Simulation summary

Task: estimate the DFT (r2SCAN) result for PuPtIn (space group P-62m, no. 189).
Answer: plasma frequency 1.73 eV, rms Fermi velocity 1.60 ×10⁵ m/s, resistivity times mean free path 30.5 ×10⁻¹⁶ Ω m², lowest plasma frequency 1.42 eV, highest plasma frequency 2.21 eV and resistivity times mean free path along best axis 20.6 ×10⁻¹⁶ Ω m²

Task: estimate the r2SCAN+rVV10 result for BaSr2As (space group R3m, no. 160).
Answer: plasma frequency 0.39 eV, rms Fermi velocity 2.61 ×10⁵ m/s, resistivity times mean free path 883 ×10⁻¹⁶ Ω m², lowest plasma frequency 0.28 eV, highest plasma frequency 0.44 eV and resistivity times mean free path along best axis 735 ×10⁻¹⁶ Ω m²

Task: estimate the DFT (r2SCAN) result for WPt9Cu2 (space group P4/mmm, no. 123).
Answer: plasma frequency 4.14 eV, rms Fermi velocity 3.15 ×10⁵ m/s, resistivity times mean free path 9.92 ×10⁻¹⁶ Ω m², lowest plasma frequency 3.35 eV, highest plasma frequency 4.49 eV and resistivity times mean free path along best axis 8.73 ×10⁻¹⁶ Ω m²

Q: What does DFT (r2SCAN) give for Y4ScIn3 (space group R-3m, no. 166)?
A: The plasma frequency is 1.39 eV, the rms Fermi velocity is 1.65 ×10⁵ m/s, the resistivity times mean free path is 46.7 ×10⁻¹⁶ Ω m², the lowest plasma frequency is 1.24 eV, the highest plasma frequency is 1.45 eV and the resistivity times mean free path along best axis is 42.8 ×10⁻¹⁶ Ω m².

Q: What does DFT (r2SCAN) give for NbNi5Cu2 (space group I4/mmm, no. 139)?
A: The plasma frequency is 3.02 eV, the rms Fermi velocity is 3.24 ×10⁵ m/s, the resistivity times mean free path is 19.6 ×10⁻¹⁶ Ω m², the lowest plasma frequency is 2.73 eV, the highest plasma frequency is 3.54 eV and the resistivity times mean free path along best axis is 16.7 ×10⁻¹⁶ Ω m².

Task: estimate the DFT (r2SCAN) result for La3CuIn3 (space group C2/m, no. 12).
Answer: plasma frequency 1.82 eV, rms Fermi velocity 2.33 ×10⁵ m/s, resistivity times mean free path 38.4 ×10⁻¹⁶ Ω m², lowest plasma frequency 1.42 eV, highest plasma frequency 2.22 eV and resistivity times mean free path along best axis 27.2 ×10⁻¹⁶ Ω m²

Task: estimate the DFT (r2SCAN) result for ordered Mg0.5Zn0.5Ga2 (space group Pmmm, no. 47).
Answer: plasma frequency 9.72 eV, rms Fermi velocity 13.7 ×10⁵ m/s, resistivity times mean free path 7.42 ×10⁻¹⁶ Ω m², lowest plasma frequency 9.26 eV, highest plasma frequency 10.31 eV and resistivity times mean free path along best axis 6.81 ×10⁻¹⁶ Ω m²

Q: What does DFT (r2SCAN) give for RhTi2S4 (space group C2/m, no. 12)?
A: The plasma frequency is 2.94 eV, the rms Fermi velocity is 3.12 ×10⁵ m/s, the resistivity times mean free path is 19.5 ×10⁻¹⁶ Ω m², the lowest plasma frequency is 2.56 eV, the highest plasma frequency is 3.29 eV and the resistivity times mean free path along best axis is 16.7 ×10⁻¹⁶ Ω m².

Task: estimate the DFT (r2SCAN) result for CaYbZn4 (space group Imm2, no. 44).
Answer: plasma frequency 3.84 eV, rms Fermi velocity 4.29 ×10⁵ m/s, resistivity times mean free path 15.4 ×10⁻¹⁶ Ω m², lowest plasma frequency 3.57 eV, highest plasma frequency 4.33 eV and resistivity times mean free path along best axis 13.1 ×10⁻¹⁶ Ω m²

Q: What does DFT (r2SCAN) give for Sc6AsP2Se3 (space group C2/m, no. 12)?
A: The plasma frequency is 3.68 eV, the rms Fermi velocity is 5.15 ×10⁵ m/s, the resistivity times mean free path is 19.7 ×10⁻¹⁶ Ω m², the lowest plasma frequency is 2.94 eV, the highest plasma frequency is 4.05 eV and the resistivity times mean free path along best axis is 16.8 ×10⁻¹⁶ Ω m².

Q: What does DFT (r2SCAN) give for Ta2Al5Ge5 (space group Cmcm, no. 63)?
A: The plasma frequency is 2.55 eV, the rms Fermi velocity is 4.89 ×10⁵ m/s, the resistivity times mean free path is 41.2 ×10⁻¹⁶ Ω m², the lowest plasma frequency is 1.48 eV, the highest plasma frequency is 3.59 eV and the resistivity times mean free path along best axis is 23.8 ×10⁻¹⁶ Ω m².

Q: What does DFT (r2SCAN) give for ZrPtAu (space group I4mm, no. 107)?
A: The plasma frequency is 4.56 eV, the rms Fermi velocity is 6.44 ×10⁵ m/s, the resistivity times mean free path is 15.7 ×10⁻¹⁶ Ω m², the lowest plasma frequency is 4.34 eV, the highest plasma frequency is 4.67 eV and the resistivity times mean free path along best axis is 15.5 ×10⁻¹⁶ Ω m².